First-principles data

Experiment gives AgCl (Fm-3m) an electron mass of 0.431 m_e (polaron mass, low temperature, cyclotron resonance). PBE+D3(BJ) predicts that rock-salt AgCl [Fm-3m] has an average electron effective mass of 0.27 m_e.